Computed values

* orthorhombic TiSi₂ (Cmcm), hafnium incorporated on the titanium sublattice: RPBE on r²SCAN geometries (remark: not checked against measurements) Hf impurity formation energy, referenced to bulk Hf and bulk Ti 0.20 eV
* cubic Ni₃Si (Pm3̄m), chromium incorporated on the nickel sublattice: RPBE on r²SCAN geometries (remark: not checked against measurements) Cr impurity formation energy, referenced to bulk Cr and bulk Ni 0.77 eV
* tetragonal Mo₂N (I4₁/amd), antimony incorporated on the nitrogen sublattice: RPBE on r²SCAN geometries (remark: not checked against measurements; the host's order may not be its lowest; the perfect host can distort, which makes this less sure) solution energy of Sb relative to bulk Sb and N₂ 7.47 eV
* additional Fe atom in carbon-doped oxide (SiCOH) with one methyl per Si atom, charge -1, Fermi level at mid-gap, mean over cells' lowest sites: DFT (r2SCAN) (remark: not checked against measurements; the glass is a bond-switching model) solution energy with bulk iron as the reference state 5.23 eV, solution energy relative to a free Fe atom 0.60 eV
* cubic Mo₃Al (Pm3̄n), silicon incorporated on the molybdenum sublattice: DFT (r2SCAN) (remark: not checked against measurements) Si impurity formation energy, referenced to bulk Si and bulk Mo 1.08 eV
* NiSi (Pnma), Be on Ni's site, rich limits set by the pure elements or spontaneous vacancies, ignoring other compounds: RPBE on r²SCAN geometries (remark: not checked against measurements) dissolution energy of Be from bulk Be (Ni-rich) 1.84 eV, dissolution energy of Be from bulk Be (Si-rich) 0.92 eV
* cubic NbC (Fm3̄m), fluorine trapped by the carbon vacancy, F next to 6 Nb and 12 C, including the vacancy's formation, F taken from HF with release of H2, removed C referred to the pure element: PBEsol on rescaled r²SCAN geometries (remark: not checked against measurements; the defect's cell may have distorted, which slightly raises its energy) E_sol (no ZPE) 0.67 eV, impurity solution energy after r2SCAN zero-point correction 0.59 eV
* interstitially incorporated Ni in amorphous MgSiO₃, charge +3, Fermi level at mid-gap, mean over cells' lowest sites: r²SCAN+rVV10 on r²SCAN geometries (remark: not checked against measurements; a learned potential made the glass; charge or spin leaves the guest in some cells; the glass settled further in some cells) solution energy with bulk nickel as the reference state 4.73 eV, solution energy relative to a free Ni atom -0.12 eV
* extra Sr atom in OSG (SiCOH) with a CH3:Si ratio of 1:3, charge +2, Fermi level at mid-gap, mean over cells' lowest sites: DFT (r2SCAN) (remark: not checked against measurements; the glass is a bond-switching model) solution energy with bulk strontium as the reference state -1.63 eV, solution energy relative to a free Sr atom -3.46 eV
* amorphous phase of GeSe₂, one Xe atom, at one cell's lowest site, centred 3.24 Å from the nearest atom of the undisturbed glass, closest contact Xe to Se 3.78 Å: r²SCAN+rVV10 (remark: not checked against measurements; a learned potential made the glass) solution energy (relative to the free gas, negative if bound) -0.17 eV, zero-point energy correction to the solution energy 0.01 eV
* cubic NiSi₂ (Fm3̄m), molybdenum incorporated on the nickel sublattice: DFT (r2SCAN) (remark: not checked against measurements) Mo impurity formation energy, referenced to bulk Mo and bulk Ni 1.57 eV
* orthorhombic RhSi (Pnma), gold incorporated on the silicon sublattice, rich limits set by the pure elements or spontaneous vacancies, ignoring other compounds: DFT (r2SCAN) (remark: not checked against measurements) dissolution energy of Au from bulk Au (Rh-rich) 1.67 eV, dissolution energy of Au from bulk Au (Si-rich) 3.36 eV
* hexagonal NbN (P6̄m2), nickel incorporated on the nitrogen sublattice, rich limits set by the pure elements or spontaneous vacancies, ignoring other compounds: optB86b-vdW on r²SCAN geometries (remark: not checked against measurements) dissolution energy of Ni from bulk Ni (Nb-rich) 4.53 eV, dissolution energy of Ni from bulk Ni (N-rich) 7.20 eV
* amorphous phase of Na₂Si₂O₅, one H2O molecule, at one cell's lowest site, centred 2.34 Å from the nearest atom of the undisturbed glass, closest contact H to O 1.58 Å: r²SCAN on r²SCAN+rVV10 geometries (remark: not checked against measurements; a learned potential made the glass; for the intact gas, which may also react with the glass) solution energy (relative to the free gas, negative if bound) -1.14 eV
* cubic Mo₃Si (Pm3̄n), nitrogen interstitial defect, most stable site, N next to 1 Si and 2 Mo, N taken from N2 gas: DFT (r2SCAN) (remark: not checked against measurements) E_sol (no ZPE) 2.36 eV, E_sol (with ZPE) 2.39 eV
* cubic RuSi (Pm3̄m), tin interstitial defect: RPBE on r²SCAN geometries (remark: not checked against measurements; it pushes an atom of Si off its site) E_sol(Sn) vs. bulk Sn 7.82 eV